crystal, symmetry, case, functional, remark, result
La2Zn5Sn, P21/m, "Ca dopant on a La site (Ca_{La}) (15-fold site), site fraction 1/8", optPBE-vdW, -, density of states within about 0.4 eV of the Fermi energy 0.499 states/eV per atom
V3Pd4, Cmmm, -, r²SCAN, -, density of states within about 0.4 eV of the Fermi energy 0.871 states/eV per atom
Zr6MnAu, Cmmm, -, r²SCAN, -, density of states within about 0.4 eV of the Fermi energy 0.974 states/eV per atom
YZn6Ga2, P4/mmm, -, GGA-PBEsol, -, density of states within about 0.4 eV of the Fermi energy 0.250 states/eV per atom
Zr2AuAl2, C2/m, "Pd dopant on an Au site (Pd_{Au}), dopant: Pd, 16.7%", r2SCAN+SOC, -, density of states within about 0.4 eV of the Fermi energy 0.587 states/eV per atom
A15 Ta3Au, Pm-3n, "Ti substituting for Au, 1 in 8", r2SCAN+SOC, -, density of states within about 0.4 eV of the Fermi energy 0.950 states/eV per atom
Y3Rh2AgIn3, P-62m, "Pb dopant on an In site (Pb_{In}), dopant: Pb, 11.1%", optB88-vdW, -, density of states within about 0.4 eV of the Fermi energy 0.617 states/eV per atom
LiSr3Ru2O9, P-3, "W dopant on a Sr site (W_{Sr}) (site 1 of 2), site fraction 1/9", GGA-PBEsol, -, density of states within about 0.4 eV of the Fermi energy 0.502 states/eV per atom
Pt12Al3Ga, P-42m, -, r²SCAN, -, density of states within about 0.4 eV of the Fermi energy 0.486 states/eV per atom; mixing energy relative to Pt3Al and Pt3Ga in the I4/mcm structure -0.141 meV/atom
VNi2Zn3, P4/mmm, -, PBEsol+SOC, -, density of states within about 0.4 eV of the Fermi energy 0.634 states/eV per atom
TiAl2, I41/amd, "Ni substituting for Al (next to 8 Al and 4 Ti), 1 in 16", HSE, -, density of states within about 0.4 eV of the Fermi energy 0.334 states/eV per atom
Ir4Cu, I4/m, "Au dopant on a Cu site (Au_{Cu}), site fraction 1/8", GGA-PBEsol, -, density of states within about 0.4 eV of the Fermi energy 0.938 states/eV per atom
CaRh2GaGe, I4mm, "neutral Rh-on-Ge antisite, 25-atom cell", HSE, -, density of states within about 0.4 eV of the Fermi energy 0.333 states/eV per atom
Mg2Cr2Fe4B7C, Fmm2, intermediate defect pair, r²SCAN, "doubtful: the cells may be in different spin or electronic states, so their differences needn't come from the stated change", density of states within about 0.4 eV of the Fermi energy 0.440 states/eV per atom; spin polarization around the Fermi energy 0.94 %; net spin magnetic moment per cell 17.4 Bohr magnetons
Cu2C3S3, P-1, -, r²SCAN, "doubtful: the average over energy may be far from the value at the Fermi level itself, and can even change the other way", density of states within about 0.4 eV of the Fermi energy 0.205 states/eV per atom
CaIrGaAl, R3m, -, GGA-PBEsol, -, density of states within about 0.4 eV of the Fermi energy 0.425 states/eV per atom
La6RuIr2Rh, R3, "neutral interstitial Rh (Rh_{i}), supercell of 30 atoms", HSE, -, density of states within about 0.4 eV of the Fermi energy 0.423 states/eV per atom
La2PdAs2, P63/mmc, "neutral La on the Pd site (La_{Pd}), supercell of 30 atoms", HSE, -, density of states within about 0.4 eV of the Fermi energy 0.265 states/eV per atom
YPdTl, P31m, "neutral Pd on the Tl site (Pd_{Tl}), supercell of 27 atoms", HSE, -, density of states within about 0.4 eV of the Fermi energy 0.507 states/eV per atom
La6In2Au10Ag3Ga9, C2, intermediate defect pair, GGA-PBEsol, -, density of states within about 0.4 eV of the Fermi energy 0.546 states/eV per atom
Fe4Co2PtNi, P4/mmm, "neutral Fe on the Co site (Fe_{Co}), supercell of 32 atoms", r²SCAN, -, density of states within about 0.4 eV of the Fermi energy 0.778 states/eV per atom; spin polarization around the Fermi energy -66.49 %; net spin magnetic moment per cell 64.26 Bohr magnetons; max. atomic spin moment ms 2.931 Bohr magnetons
Y6In2CO, Fm-3m, -, r²SCAN, -, density of states within about 0.4 eV of the Fermi energy 0.405 states/eV per atom
LaAl3Ge2, P63/mmc, "Si dopant on an Al site (Si_{Al}) (7-fold site), site fraction 1/18", HSE, -, density of states within about 0.4 eV of the Fermi energy 0.365 states/eV per atom
Ta4VMoC4, P-1, "Sc dopant on a Ta site (Sc_{Ta}) (site 2 of 2), site fraction 1/12", r2SCAN+SOC, -, density of states within about 0.4 eV of the Fermi energy 0.483 states/eV per atom